DFT results

α-quartz GeO2 in P3121, F on O's site next to a vacancy of O, charge 0, spin 1/2, about C1 symmetry, nucleus: Ge with 2 O at 1.78 to 1.79 Å, 2.77 Å from the atom with the most spin by PBEsol on HSE06 geometries (remark: this charge is never the stable one) → e²qQ/h of ⁷³Ge -82.9 MHz, N↑ − N↓ in the atom's Voronoi cell 0.257 electrons